Formula	Case	Functional	Remark	Result
C54 TiSi2(001) / C11b WSi2(110) junction	listed from the bottom up, strained by up to 2.7%, close-packed rows parallel, with a the shortest axis and c the longest	r²SCAN	an idealized interface	net Bader charge of the lower TiSi₂ layer normalised by area 1.8 e/nm²; net areal Bader charge of the upper WSi₂ layer -1.8 e/nm²
the C54 TiSi2(001) / 7 atomic planes of Ti-terminated rock-salt TiN(111) / C54 TiSi2(001) junction	listed from the bottom up, matched at 3:7:3 surface cells, strained by up to 3%, each crystal's close-packed rows turned from the last one's by 18° then 18°, with a the shortest axis and c the longest	r²SCAN	an idealized interface	net Bader charge of the lower TiSi₂ layer normalised by area -4.8 e/nm²; electrons lost per unit area by the TiN (Bader analysis, negative if gained) 9.7 e/nm²; net areal Bader charge of the upper TiSi₂ layer -4.8 e/nm²